DFT results

Task: estimate the r2SCAN+rVV10 on rev-vdW-DF2 geometries result for an ordered monolayer of the amine C4H11N (R-NH2 → RNH2*, R = butyl) on bare rutile SnO2(110) (3.11 molecules per nm², 2 per cell) (remark: this kind of calculation missed its lab check; sensitive to the slab's thickness; such changes were mostly too negative).
Answer: change in work function on coating (the step in the vacuum level, with no band bending) -2.46 eV

Q: What does r2SCAN on HSE06 geometries give for the boron–titanium complex (B$_\text{Mg}$–Ti$_\text{Mg}$) in B1 magnesia (charge +1, spin 1, about C1 symmetry, nucleus: O with 4 Mg at 2.01 to 2.08 Å and 1 Ti at 2.08 Å, 2.08 Å from the atom with the most spin) (remark: in a test radical the isotropic part was over 25% off the all-electron value)?
A: The isotropic ¹⁷O hyperfine coupling a is 0.04 MHz and the axial ¹⁷O hyperfine coupling b (A∥ = a + 2b) is -1.74 MHz.

Task: estimate the PBEsol result for the band of the Si-O stretch of OH bonded to Si (3 modes per cell) at the reacting site after the step O-HfCl3* + N2H4 → O-HfCl2(NHNH2)* + HCl (earlier: HfCl4 binds at O-H and loses Cl as HCl) on (101) surface of α-cristobalite SiO$_{2}$ with 4.9 Q³ silanols/nm² (simulation cell of 1.6 nm²) (remark: not checked against measurements; another conformer than in r2SCAN+rVV10; the product may have lower forms; rough, from few k-points).
Answer: infrared intensity (per cell, summed over both in-plane directions) 320 km/mol

Task: estimate the TASK result for a missing arsenic atom near the interface of In$_{0.5}$Ga$_{0.5}$P coherently grown on GaAs(001) (4.9 Å deep in GaAs, measured from interface 1, 4-fold coordinated by Ga) (remark: one site in one model; the same calculation in HSE06 missed its lab check).
Answer: transition level above valence band of GaAs (+1/-1) 0.63 eV

Task: estimate the HSE06 on r2SCAN geometries result for an O atom (bonded to 4 In at 2.13 to 2.21 Å) in In$_{2}$O$_{3}$ in the amorphous state (defect-free quenched configuration #7) (remark: such values missed their lab check; a learned potential made the glass).
Answer: quadrupole coupling C_Q of ¹⁷O -1.13 MHz

Task: estimate the PBEsol on r2SCAN geometries result for migration of the silicon vacancy in cubic ruthenium monosilicide (RuSi) (space group Pm$\bar{3}$m, No. 221) (self-diffusion) (remark: not checked against measurements; activation energies built on it missed their lab check).
Answer: migration barrier (in all three dimensions) 1.96 eV

Q: What does HSE06 give for Si on C's site next to Ti on Si's site in 4H-SiC (space group P63mc) (4H polytype, charge -1, spin 1/2, on the quasi-cubic site of C and the quasi-cubic site of Si, about Cs symmetry, nucleus: Si with 4 C at 1.84 to 1.89 Å, 3.16 Å from the atom with the most spin, mean of 2 alike)?
A: The net spin on the atom (in its Voronoi cell) is 0.005 electrons, the net s spin on the atom (in its PAW sphere) is 0.002 electrons and the net p spin on the atom (in its PAW sphere) is 0.001 electrons.

Task: estimate the r2SCAN+rVV10 result for Pca2₁ ZrO$_{2}$ with 3.12% Al on cation sites and 1.56% H on anion sites (no applied stress, one quasirandom Zr$_{31}$AlO$_{63}$H supercell, single-domain homogeneous reversal, Pbcm-mediated, O crossing from one side of the cation planes to the other).
Answer: volume per cation site (at the transition state) 32.76 Å³ and computed band gap (at the transition state) 4.37 eV

Task: estimate the HISS result for an Al vacancy near the interface of pseudomorphic Al0.25Ga0.75N on GaN(0001) (6.1 Å into the Al0.25Ga0.75N from interface 2, the N face, (000-1), of GaN against Al0.25Ga0.75N, at a site bonded to 4 N) (remark: one site in one model; the defect moves or rebonds away from this site; the same calculation in HSE06 missed its lab check).
Answer: transition level above valence band of GaN (+4/+3) 0.38 eV and transition level above valence band of GaN (+3/0) 1.08 eV

Task: estimate the optB88-vdW//rev-vdW-DF2 result for the reaction Rh(CH2CHCH2)(CO)2* → Rh(CH2CHCH2)(CO)* + CO* on Si-terminated MnP-type RhSi(011) (axes b < a < c) precovered with 12.6 H per nm² (A = 1.58 nm²) (remark: the same calculation in rev-vdW-DF2 missed its lab check on clean surfaces' barriers; the surface itself rearranges; the layer rearranges into a higher form than its reference, and a lower one may exist; no saddle was found on the path).
Answer: energy of the proposed path's top relative to the gas-phase reactant -0.48 eV

Task: estimate the PBEsol on HSE06 geometries result for the germanium–vacancy complex (Ge$_\text{Ga}$–V$_\text{N}$) in wurtzite gallium(III) nitride (charge +1, spin 1/2, about C3v symmetry, nucleus: N with 1 Ge at 1.92 Å and 3 Ga at 1.97 Å, 1.92 Å from the atom with the most spin, mean of 3 alike).
Answer: isotropic ¹⁴N hyperfine coupling a 23.4 MHz, axial ¹⁴N hyperfine coupling b (A∥ = a + 2b) 3.13 MHz, quadrupole coupling eQVzz/h of ¹⁴N 0.84 MHz and net spin on the atom (in its Voronoi cell) 0.067 electrons

Task: estimate the ωB97M-V//ωB97X-D3(BJ) result for the gas-phase oxidative-addition pathway from Co(CH$_{2}$CHCH$_{2}$)(CO)$_{2}$ + NH$_{3}$ to CoH(CH$_{2}$CHCH$_{2}$)(NH$_{2}$)(CO)$_{2}$ (remark: this method missed its lab check on transition metals' reaction enthalpies; a species has a lower, rearranged form; the path may end in a higher isomer of the product).
Answer: reaction enthalpy at 298 K 94.6 kJ/mol, Gibbs energy of reaction at 100 °C and 1 bar 150.8 kJ/mol, Gibbs energy of reaction at 200 °C and 1 bar 166.0 kJ/mol, Gibbs energy of reaction at 300 °C and 1 bar 180.9 kJ/mol and Gibbs energy of reaction at 400 °C and 1 bar 195.6 kJ/mol